Computed values

Calculations on Ba2PdGa5 (space group Cmcm) with r²SCAN yield a reflectance (450 nm) of 51 %, a reflectance (550 nm) of 54 %, a reflectance (633 nm) of 55 % and a reflectance (650 nm) of 55 %.
With r²SCAN, we obtain for AgTeSe2 (space group I4mm) a calculated band gap with spin-orbit coupling of 0.00 eV.
With r²SCAN, we obtain for FeCo5 (space group P4/mmm) a magnetic moment of 1.98 μB/atom.
Calculations on Cr2MnSi (space group Immm) with r²SCAN yield a field gradient Vzz (Cr) of 0.88 ×10²¹ V/m², a field gradient's asymmetry (Cr) of 0.21, a quadrupole coupling size (Cr) of 3.20 MHz, a highest NQR line (Cr) of 1.61 MHz, a field gradient Vzz (Mn) of -3.64 ×10²¹ V/m² and a field gradient's asymmetry (Mn) of 0.79.
Calculations on Ta5W (space group Cmmm) with r²SCAN yield a field gradient Vzz (W) of -1.97 ×10²¹ V/m² and a field gradient's asymmetry (W) of 0.77.
Calculations on Ca3Cd2O5 (space group C2/m) with r²SCAN+SOC yield a valence spin splitting of 0.00 meV, a valence spin splitting coefficient α of 0.00 eV Å, a conduction spin splitting of 0.00 meV and a conduction spin splitting coefficient α of 0.00 eV Å.
With HSE, we obtain for Ba5Pu3O12 (space group P-62m) a calculated band gap of 0.00 eV.
Calculations on Y3PdIn3Si2 (space group P-62m) with r²SCAN yield an electrons per atom (filled shells, In 5p) of 2.2, a band centre from the Fermi level (filled shells, In 5p) of -3.58 eV, an electrons per atom (filled shells, Si 3p) of 3.0 and a band centre from the Fermi level (filled shells, Si 3p) of -3.11 eV.
With r²SCAN, we obtain for Rb2PdRh2S4 (space group Fmmm) a nearest neighbours (Rh–S) of 2.34 Å, a nearest neighbours (Pd–S) of 2.35 Å and a nearest neighbours (Rb–S) of 3.54 Å.
With r²SCAN, we obtain for Ca3Pt4Zn4 (space group Immm) an absorption of a small sphere in water (400 to 700 nm) of 18 μm²/μm³ and an absorption of a small sphere in water (700 to 1350 nm) of 5.2 μm²/μm³.
With r²SCAN shifted to the HSE06 gap, we obtain for Rb2PrNpO6 (space group Fm-3m) (remark: 4f levels left out) a refractive index at long wavelengths of 2.01, an electronic permittivity of 4.06, a refractive index at 589 nm of 2.08, a Abbe number of 19, an onset of direct absorption at 1 per μm of 4.01 eV and a calculated onset above band gap of 0.84 eV.
Calculations on MnTaMoO6 (space group P42nm) with r²SCAN+U yield an electrons per atom (filled shells, Mn 3d) of 5.1, a band centre from the valence band top (filled shells, Mn 3d) of -2.71 eV, an electrons per atom (filled shells, Ta 5d) of 2.3, a band centre from the valence band top (filled shells, Ta 5d) of -5.37 eV, an electrons per atom (filled shells, Mo 4d) of 3.5 and a band centre from the valence band top (filled shells, Mo 4d) of -4.81 eV.
Calculations on the 119Sn Mössbauer parameters of SrSn2Bi (space group P4/mmm) with r²SCAN+rVV10 yield an isomer shift against CaSnO3 or SnO2 (Sn) of 2.69 mm/s, a quadrupole splitting (Sn) of -1.12 mm/s, a field gradient Vzz (Sn) of 13.1 ×10²¹ V/m² and a field gradient's asymmetry (Sn) of 0.43.
With r²SCAN+rVV10, we obtain for C5H6Br2N2 (space group Cmce) an energy above hull of 218 meV/atom, a cohesive energy of 4.49 eV/atom and a density of 2.26 g/cm³.
Calculations on CaTmCuSe3 (space group Cmcm) with r²SCAN yield an electron mass (along a) of 0.34 m_e, an electron mass (along c) of 1.1 m_e and an electron mass (along b) of 1.3 m_e.
Calculations on Ag2MnCr2S6 (space group C2/m) with r²SCAN yield a shear modulus of 15.5 GPa, a Young's modulus of 41.7 GPa, a Poisson ratio of 0.35, a density of 4.18 g/cm³, a hydrostatic bulk modulus of 27.1 GPa and a universal anisotropy index of 54.